crystal & system & method & remark & surface excess stress per side of the slab, parallel to the 6.37 Å cell axis (negative if compressive) [N/m] & half the slab's total excess 2D stress perpendicular to the 6.37 Å lattice vector (tensile positive) [N/m] & magnitude of the shear component of the excess stress per face along the 6.37 Å axis [N/m] \\
\hline
a free-standing (0001) film of 6 cation layers cut from wurtzite (P63mc) GaN & 2×2 cell, with 1 × (OH⁻ added on the positive face and H⁺ added on the negative face) per 35 Å² cell & r2SCAN+rVV10 & not checked against measurements; without spin, though a triplet is lower in r2SCAN+rVV10; includes the effect of the field from its faces' net charge; it may have no barrier to the lower form; only metastable & -1.77 & -1.30 & 0.41 \\